Simulation summary

DFT (PBEsol) predicts that ordered Ta0.5Nb0.5N (space group Imm2, No. 44) (+1.5% biaxial strain in the (001) plane) has a lattice constant a of 2.929 Å, a lattice constant b of 2.929 Å, a lattice constant c of 10.14 Å, a density of 11.52 g/cm³, a mean distance to the nearest neighbour of 2.230 Å and a shortest distance from Nb to its first shell of neighbours of 2.235 Å.

DFT (PBEsol) gives ordered Na0.5Li0.5NbO3 (space group R3, No. 146) (+2.4% biaxial strain in the (0001) plane) a lattice constant a of 5.464 Å, a lattice constant c of 13.62 Å, a density of 4.409 g/cm³, a mean distance to the nearest neighbour of 1.968 Å, a shortest distance from Nb to its first shell of neighbours of 1.888 Å and a longest distance from Nb to its first shell of neighbours of 2.122 Å.

DFT (PBE) predicts that ordered In0.5Ga0.5P (space group P3m1, No. 156) has a lattice constant a of 4.053 Å, a lattice constant c of 19.93 Å, a density of 4.332 g/cm³ and a mean distance to the nearest neighbour of 2.449 Å.

DFT (PBE) predicts that NaAgS (space group Pnma) has a lattice constant a of 7.712 Å, a lattice constant b of 4.404 Å, a lattice constant c of 8.589 Å, a density of 3.710 g/cm³, a mean distance to the nearest neighbour of 2.581 Å and a shortest distance from Na to its first shell of neighbours of 2.782 Å.

DFT (PBEsol) predicts that RuNiSi4 (space group R-3m) (at 2.5 GPa) has a lattice constant a of 3.843 Å, a lattice constant c of 19.37 Å, a density of 5.472 g/cm³ and a mean distance to the nearest neighbour of 2.343 Å.

PBE+U predicts that Mn6GaO8 (space group R-3m) has a lattice constant a of 6.563 Å and a lattice constant c of 17.67 Å.

DFT (PBEsol) gives VP2O7 (space group P2_1/c, No. 14) (-1.6% biaxial strain in the (001) plane) a lattice constant a of 8.535 Å, a lattice constant b of 5.051 Å, a lattice constant c of 13.13 Å, a density of 2.938 g/cm³, a mean distance to the nearest neighbour of 1.562 Å and a shortest distance from O to its first shell of neighbours of 1.510 Å.

DFT (PBE) predicts that Ca2Co3P4 (space group I4/mmm) has a lattice constant a of 3.802 Å and a lattice constant c of 38.49 Å.

DFT (PBE) gives a nanosheet of MoSeTe a lattice constant a of 3.309 Å, a lattice constant b of 6.316 Å, a mean distance to the nearest neighbour of 2.617 Å and a height between the outermost atoms of 3.725 Å.

DFT (PBEsol) predicts that GaB3N2P2 (space group Amm2, No. 38) has a lattice constant a of 3.064 Å, a lattice constant b of 6.120 Å, a lattice constant c of 8.819 Å, a density of 3.858 g/cm³, a mean distance to the nearest neighbour of 1.768 Å and a shortest distance from N to its first shell of neighbours of 1.619 Å.

DFT (PBE) gives MgMn3F8 (space group Immm, No. 71) a lattice constant a of 6.534 Å, a lattice constant b of 6.895 Å, a lattice constant c of 6.898 Å, a density of 3.645 g/cm³ and a mean distance to the nearest neighbour of 2.062 Å.

DFT (PBEsol) gives RuFe6 (space group C2/m, No. 12) a lattice constant a of 16.27 Å, a lattice constant b of 3.996 Å, a lattice constant c of 2.474 Å, a density of 9.050 g/cm³, a mean distance to the nearest neighbour of 2.422 Å and a β of the conventional cell of 95.98 °.

DFT (PBE) gives Li6CdCl8 (space group Fm-3m) a lattice constant a of 10.46 Å, a density of 2.541 g/cm³ and a mean distance to the nearest neighbour of 2.616 Å.

DFT (PBEsol) gives TiCr3O6 (space group R3, No. 146) (+2% uniaxial strain along [1-100]) a lattice constant a of 4.952 Å, a lattice constant c of 13.71 Å, a density of 5.199 g/cm³, a mean distance to the nearest neighbour of 1.950 Å, a shortest distance from Cr to its first shell of neighbours of 1.944 Å and a longest distance from Cr to its first shell of neighbours of 2.021 Å.

DFT (PBE) predicts that Ge3Sn3N8 (space group P-6) (+1.2% biaxial strain in the (0001) plane) has a lattice constant a of 8.614 Å, a lattice constant c of 3.266 Å, a density of 5.429 g/cm³, a mean distance to the nearest neighbour of 1.921 Å, a shortest distance from Ge to its first shell of neighbours of 1.860 Å and a longest distance from Ge to its first shell of neighbours of 1.912 Å.

PBE+D3(BJ) gives AuGaSe2 (space group P4/nmm, No. 129) a lattice constant a of 3.824 Å, a lattice constant c of 10.93 Å, a density of 8.823 g/cm³ and a mean distance to the nearest neighbour of 2.648 Å.